{"compound": "HfHCp(NH)Cl adsorbed on Hf/N-terminated HfN(100)", "method": "r2SCAN+rVV10//rev-vdW-DF2", "remark": "the same calculation in rev-vdW-DF2 missed its lab check", "formation energy with Hf(s), CH₄(g), HCl(g), NH₃(g) and H₂(g) as reference species [eV]": -0.67}
{"compound": "N vacancy near the interface of SiO2 on Si3N4 (model 2)", "system": "2.2 Å into the amorphous Si3N4 from interface 2, at a site bonded to 3 Si, Fermi level at the VBM of amorphous Si3N4, against N2 molecules", "method": "HISS", "remark": "one site in one model; the defect moves or rebonds away from this site; not checked against measurements", "formation energy for a defect charge of -3 [eV]": 17.13}
{"compound": "Ir(C2H4)Cp adsorbed on Ir(100)", "method": "RPBE//rev-vdW-DF2", "remark": "the same calculation in rev-vdW-DF2 missed its lab check; an adsorbate's ring lies on the surface, and has nearly left its metal", "energy of formation from Ir(s), CH₄(g) and H₂(g) [eV]": 7.38}
{"compound": "carbon on the silicon site near the interface of nitrided SiO₂ on 4H-SiC(112̄0)", "system": "0.9 Å into the 4H-SiC from interface 1, at a site bonded to 1 C + 2 N + 1 O, Fermi level at the VBM of 4H-SiC, against graphite and Si", "method": "r²SCAN", "remark": "one site in one model; not checked against measurements", "formation energy for a defect charge of +1 [eV]": 5.91, "formation energy for a defect charge of 0 [eV]": 5.70, "formation energy for a defect charge of -1 [eV]": 8.54, "formation energy for a defect charge of -2 [eV]": 11.91}
{"compound": "Co(0001) with adsorbed cyclo-C(CH₃)(NCH₃)N(CH₃)Si", "method": "RPBE//rev-vdW-DF2", "remark": "the same calculation in rev-vdW-DF2 missed its lab check", "formation energy with CH₄(g), NH₃(g), SiH₄(g) and H₂(g) as reference species [eV]": 5.80}
{"compound": "SiC(CH₃)(NCH₃)₂ adsorbate on a Ni/Si-terminated NiSi(010) slab (bulk axes b < a < c)", "method": "rev-vdW-DF2", "remark": "this method missed its lab check; the surface itself rearranges; a pose that displaces a surface atom is lower", "formation energy with CH₄(g), NH₃(g), SiH₄(g) and H₂(g) as reference species [eV]": 2.77}
{"compound": "Ga-for-As substitution near the interface of pseudomorphic In₀.₅Ga₀.₅As on InP(001)", "system": "9.6 Å into the In0.5Ga0.5As from interface 2, at a site bonded to 2 Ga + 2 In, Fermi level at the VBM of In0.5Ga0.5As, against α-Ga and grey As", "method": "r²SCAN", "remark": "one site in one model; not checked against measurements", "formation energy for a defect charge of 0 [eV]": 2.06, "formation energy for a defect charge of -1 [eV]": 2.30, "formation energy for a defect charge of -2 [eV]": 2.87}
{"compound": "P(CH₃)₂ adsorbed on Al/Cu-terminated θ-CuAl₂ (101) slab", "method": "rev-vdW-DF2", "remark": "this method missed its lab check", "energy of formation from CH₄(g), PH₃(g) and H₂(g) [eV]": -0.20}
{"compound": "Ti(C6H6) adsorbed on Si/Ti-terminated Ti5Si3(0001)", "method": "rev-vdW-DF2", "remark": "this method missed its lab check; the program warned about an electronic state", "energy of formation from Ti(s), CH₄(g) and H₂(g) [eV]": 4.05}
{"compound": "Al(N(CH3)2)(iPr-amd) adsorbed on Al-terminated Ni2Al3(10-11)", "system": "iPr-amd: N,N'-diisopropylacetamidinate", "method": "r2SCAN+rVV10//rev-vdW-DF2", "remark": "the same calculation in rev-vdW-DF2 missed its lab check", "ΔE_f [Al(s), CH₄(g), NH₃(g), H₂(g) reference] [eV]": 6.24}
{"compound": "HCOO on I-precovered Mo(110) (5.3 I/nm²)", "system": "1.12 nm² cell", "method": "rev-vdW-DF2", "remark": "this method missed its lab check on clean surfaces", "energy of formation from H₂O(g), CH₄(g) and H₂(g) [eV]": 0.62, "ΔΔE_ads vs. clean surface (positive = weaker binding) [eV]": 0.77}
{"compound": "interstitial H in amorphous In-La-O with an In/La atomic ratio of 5/1", "system": "mean over sites, Fermi level at the conduction band minimum, against ½H2", "method": "DD-PBE0", "remark": "a learned potential made the glass; not checked against measurements; some of its traps are shallow in r2SCAN, and may ionise in a larger cell", "energy of formation for charge state -1 [eV]": 0.20}